{"compound": "molybdenum ditelluride (MoTe₂)", "system": "arsenic substitutional on tellurium in a sheet, 12.5% As substitution", "method": "r²SCAN", "remark": "doubtful", "VBM depth below vacuum [eV]": 5.05}
{"compound": "rhombohedral As₂FeAlO₆", "space_group": "R3m", "system": "neutral oxygen self-interstitial, 40-atom simulation cell", "method": "GGA-PBEsol", "greatest distance moved by any host atom [Å]": 0.106}
{"compound": "(010)-oriented orthorhombic platinum silicide surface", "system": "d_slab = 5.4 Å", "measured": "PtSi (Pnma): work function 4.97 eV", "method": "DFT-LDA", "work function Φ [eV]": 5.06}
{"compound": "MgCuAl2", "space_group": "Cmcm", "method": "GGA-PBEsol", "density of states within about 0.4 eV of the Fermi energy [states/eV per atom]": 0.270}
{"compound": "NiCuAl", "space_group": "P3m1", "method": "EAM (force field)", "remark": "doubtful: it relaxed to a cell whose proportions differ from the given one's by over 8%", "C44 [GPa]": 20.82}
{"compound": "Pb5Se4Te", "space_group": "R-3m", "method": "r²SCAN", "remark": "doubtful", "me* [mₑ]": 0.14}
{"compound": "arsenic(III) sulfide (As₂S₃)", "system": "2D sheet", "method": "GGA-PBE", "b lattice parameter [Å]": 11.36, "average nearest-neighbor distance [Å]": 2.288, "out-of-plane distance between the outermost atoms [Å]": 2.603, "average distance from S to its 2 nearest neighbors [Å]": 2.297}
{"compound": "tetragonal ordered W₀.₅Mo₀.₅GeSi", "space_group": "P4mm", "system": "neutral antisite germanium on the silicon sublattice (next to 5 Ge, 4 Mo and 1 W), 24 atoms per supercell, pure elements as reference", "method": "PET-OMAD-S (machine-learned potential)", "defect formation enthalpy ΔHf [eV]": 0.53}
{"compound": "tetragonal VTiTaC₃", "space_group": "I4mm", "method": "GGA-PBEsol", "a-axis lattice constant [Å]": 3.046, "cell parameter along the c axis [Å]": 12.85, "crystallographic density Dx [g/cm3]": 8.794, "average nearest-neighbor distance [Å]": 2.087, "min. internuclear distance [Å]": 2.038}
{"compound": "(001)-oriented B1 sodium chloride surface", "system": "d_slab = 8.4 Å", "measured": "NaCl (Fm-3m): ionisation energy 8.54 eV (photoelectric threshold)", "method": "vdW-DF-cx", "VBM depth below vacuum [eV]": 6.44}
{"compound": "(010)-oriented orthorhombic PdAuSn₈ surface", "space_group": "C222", "system": "d_slab = 5.8 Å", "method": "r2SCAN+rVV10", "work function Φ [eV]": 4.27}
{"compound": "monoclinic K₄CuAlF₈", "space_group": "C2/m", "method": "mBJ", "calculated largest Eg near the Fermi energy [eV]": 2.554, "calculated energy gap between occupied and unoccupied states [eV]": 2.554}
{"compound": "(001)-oriented monoclinic ordered Zr₀.₅Ti₀.₅O₂ surface", "space_group": "P2₁", "system": "d_slab = 5.1 Å", "method": "r²SCAN", "VBM depth below vacuum [eV]": 4.57}
{"compound": "ordered Pb₃Sn₀.₅Ge₀.₅I₈", "system": "2D sheet", "method": "GGA-PBEsol", "mixing enthalpy ΔH_mix with respect to Pb₃SnI₈ and Pb₃GeI₈ in the same 2D structure [meV atom⁻¹]": -0.231}
{"compound": "orthorhombic InGa₂PSb₂", "space_group": "Imm2", "method": "GGA-PBEsol", "calculated energy gap between occupied and unoccupied states [eV]": 0.016}
{"compound": "trigonal Pb₃S₂Se", "space_group": "P3̄m1", "system": "bismuth substitutional on selenium, 1-in-4 replacement", "method": "DFT-LDA", "a-axis lattice constant [Å]": 4.183, "average distance from the dopant site to its 6 nearest neighbors [Å]": 3.073}